Calculated properties

Within DFT (LDA), the GaBP2(11-20) surface in R3m (7.0 Å film) is found to have an average nearest-neighbor distance of 2.020 Å, a vertical distance between the film's topmost and bottommost nuclei of 6.169 Å and a minimum distance between any two atoms of 1.913 Å.
the MoSi2-type Ti2Zn(001) surface in I4/mmm (5.4 Å film) was studied in DFT-PBEsol, where its average nearest-neighbor distance equals 2.688 Å, its vertical distance between the film's topmost and bottommost nuclei equals 3.367 Å and its minimum distance between any two atoms equals 2.688 Å.
The (100) surface of Mo2SiGe in P21 (14.8 Å film) was studied in DFT-PBE, where its average nearest-neighbor distance equals 2.503 Å, its vertical distance between the film's topmost and bottommost nuclei equals 13.58 Å and its minimum distance between any two atoms equals 2.437 Å.
Within DFT-PBE, the (001) surface of α-Sr2CrO4 in I4/mmm (12.7 Å film) is found to have an average nearest-neighbor distance of 2.119 Å, a vertical distance between the film's topmost and bottommost nuclei of 10.34 Å and a minimum distance between any two atoms of 1.904 Å.
The (110) surface of BSb in F-43m (7.4 Å film) was studied in DFT (r2SCAN), where its average nearest-neighbor distance equals 2.235 Å, its vertical distance between the film's topmost and bottommost nuclei equals 5.999 Å and its minimum distance between any two atoms equals 2.211 Å.
Within DFT-PBE, the HfPdSi(001) surface in Pnma (15.2 Å film) is found to have an average nearest-neighbor distance of 2.580 Å, a vertical distance between the film's topmost and bottommost nuclei of 13.82 Å and a minimum distance between any two atoms of 2.471 Å.
the AgAl(11-20) surface in P-6m2 (8.8 Å film) was studied in DFT-PBEsol, where its average nearest-neighbor distance equals 2.688 Å, its vertical distance between the film's topmost and bottommost nuclei equals 7.137 Å and its minimum distance between any two atoms equals 2.653 Å.
Within DFT-PBE, the zinc-blende NbN(110) surface (10.1 Å film) is found to have an average nearest-neighbor distance of 2.019 Å, a vertical distance between the film's topmost and bottommost nuclei of 8.785 Å and a minimum distance between any two atoms of 1.954 Å.
the TaMoN2(10-10) surface in P-3m1 (5.0 Å film) was studied in DFT-PBEsol, where its average nearest-neighbor distance equals 2.106 Å, its vertical distance between the film's topmost and bottommost nuclei equals 3.754 Å and its minimum distance between any two atoms equals 2.093 Å.
Within DFT-PBEsol, the GeSiCSn(11-20) surface in P3m1 (3.7 Å film) is found to have an average nearest-neighbor distance of 1.992 Å, a vertical distance between the film's topmost and bottommost nuclei of 2.901 Å and a minimum distance between any two atoms of 1.771 Å.
Within DFT-PBE, the chalcopyrite CuAlSe2(110) surface (10.0 Å film) is found to have an average nearest-neighbor distance of 2.384 Å, a vertical distance between the film's topmost and bottommost nuclei of 8.825 Å and a minimum distance between any two atoms of 2.323 Å.
Within DFT-PBE, the HfSiC2(11-20) surface in P6_3mc (8.3 Å film) is found to have an average nearest-neighbor distance of 1.927 Å, a vertical distance between the film's topmost and bottommost nuclei of 6.906 Å and a minimum distance between any two atoms of 1.782 Å.